Simulation summary

## Y3Al5O12 garnet
PBEsol results
computed smallest direct band-gap energy Eg,dir: 4.51 eV
experimental value: optical gap = 6.4 eV (garnet, single crystal)